Calculated properties

vacancy-compensated Mg-doped Pca2₁ ZrO2, Mg on 3.12% of cation sites and vacancies on 1.56% of O sites, film orientation (001), +2% biaxial strain, Zr31MgO63 simulation cell, one quasi-random structure; r2SCAN+rVV10; mean Born charge of magnesium 2.26 e; mean Born charge of zirconium 5.33 e; mean Born charge of oxygen -2.66 e